## trigonal Sn2SiGe3 (P3m1, trigonal), neutral Ge self-interstitial, 24-atom supercell, referenced to the pure elements
GGA-PBEsol results
defect formation enthalpy ΔHf: 2.10 eV

## orthorhombic InGaAlAs3 (Pmm2, orthorhombic), neutral Ga-on-In antisite defect (site 2 of 2), 24-atom supercell, referenced to the pure elements
PET-MAD-S 1.6 (machine-learned potential) results
defect formation enthalpy ΔHf: -0.06 eV

## Si5C4Ge (Cm), neutral Si vacancy (site 3 of 5), 30-atom cell, from the pure elements
PET-OMat-S (machine-learned potential) results
defect formation enthalpy ΔHf: 4.55 eV

## FeSi-type cobalt monosilicide, neutral B at an interstitial site, supercell size: 32 atoms, chemical potential limit: Si-rich
LDA results
remark: doubtful: it includes the strain energy of another functional's geometry
defect formation enthalpy ΔHf: 2.87 eV